Computed values

PtAl2, (311) film, about 7 Å thick, with In for the outermost Al by DFT-PBEsol -> density of states within about 0.2 eV of the Fermi level 0.531 states/eV per atom
Fe2Pd3Ni(100) in C2/m, 11.8 Å film by DFT-r2SCAN -> computed band gap 0.00 eV
CrRhPt14 in P4/mmm, Ni-on-Pt substitution (site 5 of 5), 1 in 28 by DFT-PBEsol (remark: doubtful) -> density of states within about 0.4 eV of the Fermi level 1.370 states/eV per atom, spin polarisation near the Fermi level 16.80 %, net spin moment of the cell 2.26 μB, largest spin moment on one atom 2.443 μB
RhPt2Sn4(10-11) in R-3m, 10.9 Å film by PET-OMAD-S (machine-learned potential) -> surface energy 0.86 J/m2
TaO2 in P21/c, (010) surface, 7.2 Å film by DFT-PBEsol -> electron affinity 3.99 eV
Y6SiS5 in C2/m by DFT-HSE06 -> energy of formation -2.05 eV/atom
Mg4La2PdAu in Amm2, neutral interstitial N, 32-atom cell by DFT-r2SCAN -> largest shift of a host atom 0.437 Å
Ge8Si5C3 in Cm, neutral Ge on the C site (site 1 of 3), 48-atom cell by r2SCAN+rVV10 -> density of states within about 0.4 eV of the Fermi level 0.089 states/eV per atom
TaPt2(010) in Immm, 9.8 Å film by BLYP (remark: doubtful: it includes the strain energy of another functional's geometry) -> surface energy 2.04 J/m2
Ta5W4Ru in P4/mmm by r2SCAN+rVV10 -> density of states within about 0.4 eV of the Fermi level 0.544 states/eV per atom
Zn2SnSe4 in P-42m by DFT-r2SCAN -> energy of formation -0.64 eV/atom
BaFeP in P4/nmm, (100) surface, 5.7 Å film by DFT-r2SCAN -> mean distance to the nearest neighbour 2.566 Å, distance between the film's outermost nuclei 4.568 Å, shortest distance between two atoms 2.247 Å
PtPd2Cu(001) in Cmcm, 3.8 Å film by DFT-PBEsol -> surface energy 1.96 J/m2
In2GaP3 in P2_1, Zn-on-Ga substitution, 1 in 4 by DFT-HSE06 (remark: doubtful: it includes the strain energy of another functional's geometry) -> substitution energy 1.27 eV
La2BiS in R-3m, (11-20) surface, 10.9 Å film by DFT (LDA) (remark: doubtful: it includes the strain energy of another functional's geometry) -> surface energy 0.99 J/m2
RbAmCO5 in P6_3/mmc, Hf-on-Am substitution, 1 in 6 by DFT-PBEsol (remark: doubtful) -> density of states within about 0.4 eV of the Fermi level 0.394 states/eV per atom, spin polarisation near the Fermi level 90.58 %